{"compound": "Sc₂Au", "space_group": "Pnma", "method": "DFT-LDA", "magnetic moment per atom [μB per atom]": 0.00}
{"compound": "Sr2AgO2Cl", "space_group": "R-3m", "method": "r2SCAN+rVV10", "magnetic moment per atom [μB per atom]": 0.00}
{"compound": "CaRhSn₂", "space_group": "Cmcm", "method": "r2SCAN+rVV10", "magnetic moment per atom [μB per atom]": 0.00}
{"compound": "Mg₂₆FeO₂₇", "space_group": "Fm-3m", "method": "r2SCAN meta-GGA", "remark": "the magnetic order is undecided", "magnetic moment per atom [μB per atom]": 0.07}
{"compound": "LiNi₂Si", "space_group": "Fm-3m", "method": "r2SCAN meta-GGA", "magnetic moment per atom [μB per atom]": 0.00}
{"compound": "NaLuS₂", "space_group": "R-3m", "method": "HSE06 hybrid DFT", "magnetic moment per atom [μB per atom]": 0.00}
{"compound": "diamond cubic Si", "method": "r2SCAN meta-GGA", "magnetic moment per atom [μB per atom]": 0.00}
{"compound": "ScAu2", "space_group": "I4/mmm", "method": "r2SCAN meta-GGA", "magnetic moment per atom [μB per atom]": 0.00}
{"compound": "Ga27As26S", "space_group": "F-43m", "method": "r2SCANh", "magnetic moment per atom [μB per atom]": 0.00}
{"compound": "LiIrIn₂", "space_group": "Fm-3m", "method": "r2SCAN meta-GGA", "magnetic moment per atom [μB per atom]": 0.00}
{"compound": "YGeBr", "space_group": "P-3m1", "method": "r2SCAN+D4", "magnetic moment per atom [μB per atom]": 0.00}
{"compound": "ScZrAu₂", "space_group": "Pm", "method": "r2SCAN meta-GGA", "magnetic moment per atom [μB per atom]": 0.00}
{"compound": "BaAlSiH", "space_group": "P3m1", "method": "r2SCAN+rVV10", "magnetic moment per atom [μB per atom]": 0.00}
{"compound": "AcMg₂Ga₂", "space_group": "P4/mmm", "method": "r2SCAN meta-GGA", "magnetic moment per atom [μB per atom]": 0.00}
{"compound": "MgOs₃B₄", "space_group": "Cmcm", "method": "r2SCAN+rVV10", "magnetic moment per atom [μB per atom]": 0.00}
{"compound": "Sc₃AlO", "space_group": "Pm-3m", "method": "r2SCAN+rVV10", "magnetic moment per atom [μB per atom]": 0.00}
{"compound": "ordered Ga₀.₉₃₇₅Al₀.₀₆₂₅N", "space_group": "P3m1", "method": "r2SCANh", "magnetic moment per atom [μB per atom]": 0.00}
{"compound": "YCu26", "space_group": "Fm-3m", "method": "DFT (PBEsol)", "magnetic moment per atom [μB per atom]": 0.00}
{"compound": "SrIr2Si2", "space_group": "I4/mmm", "method": "r2SCAN+rVV10", "magnetic moment per atom [μB per atom]": 0.00}
{"compound": "Au₂ZrAl", "space_group": "Fm-3m", "method": "r2SCAN+rVV10", "magnetic moment per atom [μB per atom]": 0.00}